{"compound": "MnSiON", "space_group": "Pca21", "system": "(100) surface, top layer Mn, then Si", "method": "r2SCAN", "E_vac − E_F [eV]": 4.83}
{"compound": "Sb8Se3S9", "space_group": "P-1", "system": "(01-1) surface, ending in 2 S over Se", "method": "r2SCAN+rVV10", "occupied surface-state level above the bulk VBM [eV]": 0.12, "isotropic surface stress f (tensile positive) [N/m]": 0.2}
{"compound": "HfTe4", "space_group": "P4/mcc", "system": "(110) surface, top layer Te, then Te and Hf", "method": "r2SCAN+rVV10", "isotropic surface stress f (tensile positive) [N/m]": -0.1}
{"compound": "Pb2NbO2(SeO3)2Cl", "space_group": "P21", "system": "H_{i}, in the growth that favours it most", "method": "r2SCAN with HSE06 band edges", "defect formation energy E^f for a mid-gap Fermi level [eV]": 0.11}
{"compound": "YBiO3", "space_group": "R3c", "system": "V_{O}", "method": "HSE06", "remark": "further charges may be stable", "(2+/0) transition level above the valence band [eV]": 2.44, "(2+/0) transition level below the conduction band [eV]": 1.87}
{"compound": "MgVRhIr", "space_group": "P4mm", "system": "(101) surface, ending in Mg over Ir and, on the other side, ending in Rh over V", "method": "r2SCAN", "average surface energy [J/m²]": 2.26, "average isotropic surface stress (positive = tensile) [N/m]": 1.8}
{"compound": "Zn2AlO2N", "space_group": "Cmc21", "system": "C_{N}", "method": "r2SCAN with HSE06 band edges", "remark": "further charges may be stable", "(+/0) donor level above the valence band [eV]": 1.15, "(+/0) donor level below the conduction band [eV]": 2.17, "(0/-) acceptor level above the valence band [eV]": 2.19, "(0/-) acceptor level below the conduction band [eV]": 1.12}
{"compound": "CaTi8Se16", "space_group": "P-3m1", "method": "r2SCAN+rVV10", "calculated monolayer bandgap E_g [eV]": 0.00}
{"compound": "bixbyite In2O3", "space_group": "Ia-3", "system": "nearest-neighbor C_{O}–Ge_{In} pair", "method": "HSE06", "remark": "the host may rearrange around C_O–Ge_In(+5); C_O–Ge_In(+5) may not be converged; the host may rearrange around C_O(+4)", "complex binding energy (C_{O}^{4+} + Ge_{In}^{+} -> (C_{O}-Ge_{In})^{5+}, energy released on pairing) [eV]": -0.37}
{"compound": "InGaZnO4", "space_group": "P2/m", "system": "nearest-neighbor Mg_{Zn}–Zn_{Ga} pair, an ordered alloy", "method": "r2SCAN", "complex binding energy (Mg_{Zn}^{0} + Zn_{Ga}^{0} -> (Mg_{Zn}-Zn_{Ga})^{0}, energy released on pairing) [eV]": 0.02, "complex binding energy (Mg_{Zn}^{0} + Zn_{Ga}^{-} -> (Mg_{Zn}-Zn_{Ga})^{-}, energy released on pairing) [eV]": 0.04}
{"compound": "YFeSi2", "space_group": "P21/m", "system": "(100) surface, top layer Y, then Si", "method": "r2SCAN", "E_vac − E_F [eV]": 3.02}
{"compound": "Tb3CuSiSe7", "space_group": "P63", "system": "Mg on Cu's site, in the growth that favours it most", "method": "r2SCAN with HSE06 band edges", "defect formation energy E^f for a mid-gap Fermi level [eV]": 0.79}